When N on O's site in wurtzite BeO (P63mc) (charge -1, no free-carrier scattering, 1e20 defects/cm³) is calculated with HSE06 (partly with r²SCAN force constants) + T-matrix and Boltzmann transport (remark: the same calculation in r2SCAN missed its lab check on dopants that give free carriers; the defect's scattering is probably a little low; the change in the bonds probably reaches beyond the atoms calculated), the mean inverse phonon lifetime at 3 THz from defect-induced force-constant changes alone is 0.027 ns⁻¹, the mean inverse phonon lifetime at 4 THz from defect-induced force-constant changes alone is 0.11 ns⁻¹, the mean inverse phonon lifetime at 6 THz from defect-induced force-constant changes alone is 0.81 ns⁻¹, the mean inverse phonon lifetime at 8 THz from defect-induced force-constant changes alone is 3.1 ns⁻¹, the mean inverse phonon lifetime at 12 THz from defect-induced force-constant changes alone is 26 ns⁻¹ and the mean inverse phonon lifetime at 16 THz from defect-induced force-constant changes alone is 21 ns⁻¹.
We ran LAK on Pt5ZnAs (P4/mmm) (r2SCAN lattice parameters and atomic positions) and found that its specific Sharvin conductance, (001) plane is 0.476 ×10¹⁵ S/m², its specific Sharvin conductance, (100) plane is 0.498 ×10¹⁵ S/m², its specific Sharvin conductance, (110) plane is 0.508 ×10¹⁵ S/m², its specific Sharvin conductance, (101) plane is 0.505 ×10¹⁵ S/m² and its specific Sharvin conductance, (111) plane is 0.510 ×10¹⁵ S/m².
When the reaction Si-O + HF → Si-F + H-O of one molecule with one Si-O bond in non-crystalline Hf2Si2O5N2 (at one 1.6 Å bond picked for a low transition state, with the attacked Si bonded to 3 O and 1 N, and the leaving O to 1 Si and 1 Hf at an angle of 137° to the bond) is calculated with r²SCAN+rVV10 (remark: barely checked against measurements; a learned potential made the glass; other bonds change too; probably about 0.2 eV too low, to judge by coupled cluster on molecules; the search is unsure in glasses with a metal; the highest of 2 saddles; the attacked bond doesn't fully break), the saddle-point energy (isolated molecule + pristine glass taken as zero) is -0.52 eV.
When a Cl atom (bonded to B, and to Ru of the surface) of intact adsorbed BCl3 on Ru(0001), with a quarter layer of O in hcp hollows (2×2) (coverage 0.99 per nm²) is calculated with RPBE ΔSCF on r²SCAN+rVV10 geometries (remark: its lab check passed, but had no case like this; at best metastable, as a reacted form is lower), the chlorine 2p3/2 electron binding energy below the Fermi level after calibration against a single experimental peak is 199.01 eV.
When a 5-layer stack of BN in Ab Bc Ca Ac Cb stacking (sites lettered from the bottom, anions in capitals) is calculated with HSE06 on r²SCAN+rVV10 geometries (remark: not checked against measurements), the energy of the conduction band bottom at M with the top-side vacuum level set to zero is -0.917 eV, the contribution of layer 1 from the bottom to the conduction band minimum is 3 %, the contribution of layer 2 from the bottom to the conduction band minimum is 16 %, the contribution of layer 3 from the bottom to the conduction band minimum is 35 %, the contribution of layer 4 from the bottom to the conduction band minimum is 34 % and the contribution of layer 5 from the bottom to the conduction band minimum is 11 %.
When rock salt ZnO with Na on 25% of the cation sites and Ga on 25% of the cation sites (stress-free, one quasi-random Zn24Na12Ga12O48 cell) is calculated with HSE06 on r²SCAN+rVV10 geometries (remark: this method missed its lab check), the calculated band gap Eg (counting any defect levels) is 3.29 eV.
When atomic O adsorbed on 4H-SiC(0001), with one H on each top Si atom (coverage 1.02 per nm², reacted: OH (with H from the surface, on Si)) is calculated with ωB97M-V//r²SCAN+rVV10 (remark: not checked against measurements; other products may be lower), the reactive adsorption energy relative to the gas-phase molecule (negative = exothermic) is -6.28 eV.
We ran r²SCAN+rVV10 on EtI adsorbed on amorphous SiO2 with 4.1 Si-CH3 per nm² (undissociated, 0.69 molecules/nm²) (remark: one small patch, and a learned potential made the glass) and found that its q_ads (Bader, net) is 0.04 e and its vacuum level shift ΔE_vac due to adsorption is 0.09 eV.
We ran ωB97M-V//PBE0-D3(BJ) on the gas-phase reaction [TiMe4]2 → 2 TiMe4 (remark: not checked against measurements; unsure, as CCSD(T) disagrees) and found that its dissociation enthalpy ΔH at 298 K is 2.6 kJ/mol, its reaction Gibbs energy, ΔrG, at T = 298 K and p = 1 bar is -61 kJ/mol, its reaction Gibbs energy, ΔrG, at T = 500 K and p = 1 bar is -101 kJ/mol and its reaction Gibbs energy, ΔrG, at T = 700 K and p = 1 bar is -140 kJ/mol.
We ran r²SCAN+rVV10 on the etch step (*Ge)3GeH + HBr(g) → (*Ge)2GeHBr + *GeH (HBr breaking the Ge-Ge back bond) on slab of Ge(111) whose top-layer atoms are each capped with one H (1.25 nm² slab model) (remark: its k-points omit Γ, so the gap may be too wide) and found that its energy of the highest occupied state of the initial slab, referenced to vacuum is -4.69 eV and its vacuum-aligned LUMO level of the starting slab is -3.21 eV.
We ran transition-state theory on r²SCAN+rVV10 on one Br atom on free-standing graphene with a six-atom hole (one ring) whose 6 rim atoms are replaced by N (remark: not checked against measurements; may not be converged; the atom probably desorbs more easily than it passes; rough, by a factor of ten or more; no tunnelling) and found that its log10 of the hopping rate in 1/s over the barrier through the sheet, from the landing position at 25 °C is 0.0, its log10 of the prefactor for crossing the barrier through the sheet in s⁻¹ (from where it lands, 25 °C) is 12.0, its log10 of the hopping rate in 1/s over the barrier through the sheet, from the landing position at 400 °C is 6.7 and its log10 of the prefactor for crossing the barrier through the sheet in s⁻¹ (from where it lands, 400 °C) is 12.0.
When gaseous SnH3(iPr) (name: trihydrido(isopropyl)tin) is calculated with CCSD(T)//ωB97X-D3(BJ) (remark: not checked against measurements; the ion is at best metastable), the AEA is -0.55 eV and the vertical electron detachment energy of the anion is 0.88 eV.
When the aqueous ligand substitution [TiO(C3H2O4)(H2O)3] + C3H4O4 → [Ti(C3H3O4)2(OH)2(H2O)] + H2O (ligand, in any protonation state: malonate) is calculated with ωB97M-V/C-PCM//B3LYP-D4 with no outer waters (remark: not checked against measurements, and ωB97M-V/SMD's mean absolute error on binding constants is 8.1 log units), the log10(Keq) at T = 25 °C is 3.0.
We ran PBEsol on anatase TiO2 with 1 Sc for Ti and 1 Ta for Ti in 16 formula units (lowest arrangement found, stress-free, space group Pmm2, the ideal anatase cell's axes a ≤ b) (remark: the same calculation in r2SCAN+rVV10 missed its lab check) and found that its frequency of the a-polarised soft phonon is 52 cm⁻¹, its frequency of the soft mode polarized along b is 104 cm⁻¹, its c-axis soft-mode frequency is 308 cm⁻¹, its Δε_soft/ε_ion along a is 0.17, its fraction of the b-axis ionic permittivity due to the soft mode is 0.12 and its soft-mode fraction of the ionic dielectric tensor component ε_ion,cc is 0.31.
We ran PBEsol on r²SCAN geometries on an extra tin atom in CH2-bridged organosilicate glass (SiCOH) with a CH2 bridge fraction of 0.25 (Fermi level at the middle of the band gap) (remark: not checked against measurements; the glass is a bond-switching model; no lower charge was tried) and found that its thermodynamically stable charge state is 0.00 e.
We ran RPBE//r²SCAN+rVV10 on the ligand transfer O* + CCl4 → O-CCl3* + Cl*, which hands Cl to a top In atom (originally bonded to 5 O) on adsorbate-free In2O3(111) (bixbyite) (A = 1.78 nm² per surface cell) (remark: not checked against measurements) and found that its reactant adsorption energy before reaction (negative means binding) is 0.28 eV.
When a C atom (bonded to N and 2 C) of intact adsorbed aniline on bare Co(0001) (coverage 1.19 per nm²) is calculated with r²SCAN ΔSCF on r²SCAN+rVV10 geometries (remark: not checked against measurements), the core-level C 1s binding-energy shift (relative to C bonded to N and 2 C in gaseous aniline, after adding the adsorbate-free surface's work function) is -0.42 eV, the initial-state part of the C 1s shift (relative to C bonded to N and 2 C in gaseous aniline, after adding the adsorbate-free surface's work function) is 2.70 eV and the final-state (screening) part of the C 1s shift (relative to C bonded to N and 2 C in gaseous aniline, after adding the adsorbate-free surface's work function) is -3.12 eV.
When the transition state in the aqueous cleavage of the Si-Si bond of Si(SiH3)(OH)2-SiH3 (a cluster model of silicon) by HCl (3 further explicit waters, etchant at 1 mol/L, its parts already together, direct path with no adduct; at this point: Si-Cl forms, Si-Si breaks and 3 H transfers) is calculated with ωB97M-V/SMD//B3LYP-D4, the Wiberg bond index of the Si–Si bond to the leaving group is 0.10, the IAO atomic charge at the Si centre is 1.29 e, the IAO atomic charge on the departing Si atom is -0.28 e and the WBI(Si–Cl, forming) is 0.84.
When the reaction Si-O + H2 → Si-H + H-O of one molecule with one Si-O bond in Si40O40N18C10H14 model of amorphous SiOCN with 11 at.% hydrogen (at one 1.66 Å bond picked for a low product, with the attacked Si bonded to 2 O, 1 N and 1 C, and the leaving O to 2 Si at an angle of 172° to the bond) is calculated with PBE0-D3(BJ) on r²SCAN+rVV10 geometries (remark: the same calculation in r2SCAN+rVV10 missed its lab check on reaction energies; the glass is a bond-switching model), the energy of the product minus that of the free molecule plus the empty glass is -0.18 eV.
We ran scalar-relativistic LDA on a free pair of neutral tungsten and platinum atoms (pair energy minus the sum of the isolated-atom energies, lowest state found) (remark: not checked against measurements) and found that its pair potential V(r) at r = 1 Å is 292.8 eV.
When O vacancy with added H near the amorphous Al2O3/amorphous InGaZnO4 interface (2.4 Å into the a-InGaZnO4 from interface 1) is calculated with HSE06 (remark: one site in one model; not checked against measurements), the energy gain on capture of a free H atom (positive if bound) without change of the charge state +1 is 3.53 eV.
When CH2CCHC* on Al-terminated θ-CuAl2(001) is calculated with rev-vdW-DF2 (remark: this method missed its lab check; the surface itself rearranges), the reaction energy of formation from gaseous CH4 and gaseous H2 is 4.85 eV.
When one NH3 molecule in low-k organosilicate glass (SiCOH) with a 1:1 CH3:Si ratio (Si22C22O33H66 supercell) (at the limiting aperture of a single model cell, centered 2.1 Å from the closest atom of the undeformed glass, with a nearest contact of 2.14 Å from diffusant H to network H) is calculated with r²SCAN on r²SCAN+rVV10 geometries (remark: not checked against measurements; the glass is a bond-switching model; the gas only turns or shifts at the saddle; one of the path's saddles is unconfirmed, so the barrier may be too low; a lower path may be missing), the permeation energy barrier ΔE_perm (top of the easiest pathway through the glass, with the free gas as zero) is 0.16 eV and the activation energy for diffusion, from the most stable site to the top of the easiest path through the glass is 0.38 eV.
When the dissociation of gaseous Nb(SH)2 into Nb(SH) and SH is calculated with PBE0-D3(BJ)//ωB97X-D3(BJ) (remark: not checked against measurements), the BDE at 0 K is 3.64 eV.
We ran RPBE on r²SCAN+rVV10 geometries on a shorted thin-film capacitor of wurtzite-structured GaN(0001) with Hf-terminated HfN(111) as top and bottom electrodes (8 cation layers thick, rock-salt HfN strained to match the film, single domain) (remark: not checked against measurements; an interface reacted; a band edge is near the Fermi level in r2SCAN+rVV10, so carriers may spill into the film) and found that its out-of-plane electric field Ez inside the film (negative if antiparallel to P) is -6.3 MV/cm.
We ran ωB97M-V//r²SCAN+rVV10 on the reaction SiH2CH3* → SiH* + CH4(g) (elimination from an adsorbed fragment; the group's CH3 leaves with one of its own H atoms) at two bonded surface atoms (Ge-SiH2CH3 and Ge-H) on H-terminated Si(110) except at the reaction site (lateral cell area of 1.25 nm²) (remark: not checked against measurements) and found that its Ea (relative to the path's starting point) is 2.95 eV and its reverse barrier height with respect to the products in their adsorbed state is 1.14 eV.
When an I atom (bonded to Si; accepting an H bond from N) of intact adsorbed SiH2I2 on β-Si3N4(0001) surface with 6.0 NH2 and 6.0 NH groups per nm² (adsorbed at an areal density of 0.67/nm²) is calculated with PBEsol ΔSCF on r²SCAN+rVV10 geometries (remark: not checked against measurements), the I 3d5/2 core-level shift with respect to Si-bound I in gaseous SiH2I2 is -4.00 eV.
When the reaction EtCpH* → (EtCp)* + H* on Co/Si-terminated CoSi2(110) (EtCpH: 1-ethylcyclopentadiene) is calculated with harmonic transition-state theory on r²SCAN+rVV10//rev-vdW-DF2 (remark: the same calculation in rev-vdW-DF2 missed its lab check on barriers), the 200 °C forward rate constant, log10(k/s⁻¹) is 6.3, the 300 °C forward rate constant, log10(k/s⁻¹) is 7.5, the 400 °C forward rate constant, log10(k/s⁻¹) is 8.4, the 300 °C reverse rate constant per site at unit coverages, log10(k/s⁻¹) is 6.8 and the log10 of the reactive sticking probability at 300 °C is 0.0.
When the etch step *WO2 + *O → WO3(g) (the W is an adatom, and takes O from the terrace) on W(110) at a terrace loading of 3.5 O/nm² (A = 1.13 nm² per surface cell) is calculated with RPBE//r²SCAN+rVV10 (remark: not checked against measurements), the ΔE to the separated products is 4.85 eV, the ΔEr for forming the adsorbed products, before they desorb is 0.62 eV and the ΔE_des of the gaseous product is 4.22 eV.
When BH2 adsorbed on Rh(111) with an Cl precoverage of 6.0 nm⁻² (lateral cell area: 1.01 nm²) is calculated with RPBE//rev-vdW-DF2 (remark: the same calculation in rev-vdW-DF2 missed its lab check on clean surfaces), the reaction energy of formation from gaseous BH3 and gaseous H2 is -1.46 eV and the change in adsorbate binding energy from the clean surface (positive = weakened, negative = strengthened) is 0.37 eV.
We ran LAK on r²SCAN geometries on an O atom (bonded to 3 Ga; 2.69 Å from the defect) at interstitial H (charge -1; as a hydroxyl; nearest metals Ga at 2.4 Å, Ga at 2.4 Å, Ga at 2.8 Å, Ga at 3.0 Å and Ga at 3.3 Å) in amorphous Ga2O3 (a-Ga2O3) (remark: such values missed their lab check; a learned potential made the glass; metals trap two of the electrons, and in HSE06 such forms are almost never as stable as charge +1; includes a lasting rearrangement of the glass) and found that its C_Q(¹⁷O) is 5.43 MHz.
We ran HSE06 on r²SCAN geometries on an O atom (bonded to 2 In and 1 Zn; 2.98 Å from the defect) at interstitial H (charge -1; as a hydroxyl; nearest metals Zn at 2.3 Å, Ga at 2.5 Å, Ga at 2.5 Å, Zn at 2.6 Å and Zn at 2.8 Å) in amorphous 2:1:2 indium-gallium-zinc oxide (remark: such values missed their lab check; a learned potential made the glass; metals trap two of the electrons, and in HSE06 such forms are almost never as stable as charge +1) and found that its C_Q(¹⁷O) is 4.24 MHz.